Q: What does r2SCAN give for HfMoGa (space group I4mm, tetragonal)?
A: The density is 11.09 g/cm³, the mean distance to the nearest neighbour is 2.778 Å, the lattice constant a is 3.410 Å, the lattice constant c is 8.861 Å and the mean distance from the Hf site to its 10 nearest neighbours is 2.871 Å.

Q: What does PET-OMAD-S (machine-learned potential) give for Zn2Al (space group Cmmm, orthorhombic)?
A: The lowest optical phonon at the zone centre (negative if imaginary) is 78.50 cm⁻¹.

Task: estimate the HSE06 result for MgAu2SnSSe3 (space group Cm, monoclinic).
Answer: calculated smallest direct gap 0.683 eV and hole mass (harmonic mean over directions) 0.210 m_e

Task: estimate the PET-OMAD-S (machine-learned potential) result for Mn3Ni (space group Pm-3m, cubic).
Answer: bulk modulus 283 GPa

Q: What does r2SCAN+rVV10 give for Mo4S2Se5Te (space group P3m1, trigonal) (at the lattice parameters of Ti4S2Se5Te) (remark: without LO-TO splitting)?
A: The top optical phonon is 327 cm-1.

Q: What does PET-OMat-S (machine-learned potential) give for LiAgPb2I6 (space group R3, rhombohedral) (at a pressure of 6 GPa)?
A: The volume is 31.7 Å³/atom.

Task: estimate the r2SCAN result for Ga2AlN2As (space group P3m1, trigonal).
Answer: lowest optical phonon at the zone centre (negative if imaginary) 46.47 cm⁻¹

Task: estimate the PBEsol result for Al8NP7 (space group P-4m2, tetragonal).
Answer: hole mass (harmonic mean over directions) 0.492 m_e, shear modulus (Hill average) 49.62 GPa, Young's modulus (Hill average) 126.6 GPa, elastic constant C11 173.0 GPa and elastic constant C12 39.00 GPa

Task: estimate the PBEsol result for Mg2Pb3S5 (space group R-3m) (remark: without LO-TO splitting).
Answer: top optical phonon 317 cm-1

Task: estimate the WC result for Sc3TiCu4 (space group P4/mmm, tetragonal).
Answer: net moment 0.09 μB/atom

Q: What does r2SCAN+rVV10 give for Cd2Pb3S2Te3 (space group R3m, rhombohedral)?
A: The energy of formation is -0.43 eV/atom.

Task: estimate the DD-r2SCANH result for SrHfO3 (space group Cmcm, orthorhombic) (+3% biaxial strain in (010), no Poisson relaxation).
Answer: calculated band gap 6.47 eV
In experiments on unstrained SrHfO3 (cubic perovskite, Pm-3m), the band gap is 6.1 eV.

Task: estimate the HSE06+D3(BJ) result for CB4Cl6O (space group R3m, rhombohedral) (at a pressure of 4.5 GPa).
Answer: calculated smallest direct gap 5.161 eV

Task: estimate the HSE06+D3(BJ) result for MoWSe3Te (space group P3m1, trigonal).
Answer: volume 19.8 Å³/atom

Task: estimate the r2SCAN result for SrCaAuP (space group F-43m, cubic).
Answer: hole mass (harmonic mean over directions) 0.160 m_e, shear modulus (Hill average) 27.03 GPa, Young's modulus (Hill average) 69.44 GPa, elastic constant C11 122.1 GPa and elastic constant C12 19.51 GPa

Task: estimate the PBEsol result for PdCu2 (space group C2/m, monoclinic) (under uniaxial strain of +2.4% in the [100] direction, other dimensions fixed).
Answer: density of states within about 0.2 eV of the Fermi level 0.367 states/eV per atom, energy relative to the unstrained cell 5.487 meV/atom and uniaxial stress, positive in tension 5.618 GPa

Q: What does LDA give for Mg2GeO4 (space group Fd-3m, cubic) ((001)-plane biaxial strain: +2%)?
A: The energy relative to the unstrained cell is 7.233 meV/atom and the mean in-plane stress, positive in tension is 5.837 GPa.

Q: What does PBEsol give for BaVN3 (space group Cmcm) (at 8 GPa) (remark: without LO-TO splitting)?
A: The top optical phonon is 1256 cm-1.

Q: What does r2SCAN+rVV10 give for HfSnS3Te (space group P3m1)?
A: The lattice constant a is 3.743 Å, the lattice constant c is 12.42 Å, the density is 5.742 g/cm³ and the mean distance to the nearest neighbour is 2.629 Å.

Q: What does r2SCAN give for BaFe2C2 (space group I4/mmm, tetragonal)?
A: The lattice constant a is 3.503 Å, the lattice constant c is 11.24 Å, the density is 6.575 g/cm³, the mean distance to the nearest neighbour is 2.167 Å, the shortest distance from Fe to its first shell of neighbours is 1.902 Å and the longest distance from Fe to its first shell of neighbours is 1.902 Å.

Task: estimate the PBEsol result for In3GaS2Se4 (space group Cm, monoclinic).
Answer: calculated band gap 1.31 eV

Q: What does r2SCAN give for CsNiH (space group Cmcm, orthorhombic) (at the lattice parameters of FrNiH)?
A: The density of states within about 0.2 eV of the Fermi level is 0.341 states/eV per atom.

Q: What does TM give for AgBiSCl2 (space group Cmcm, orthorhombic) (remark: doubtful: it includes the strain energy of another functional's geometry)?
A: The energy of formation is -0.70 eV/atom.

Q: What does optB88-vdW give for Pt7Te (space group Fm-3m)?
A: The volume is 16.6 Å³/atom.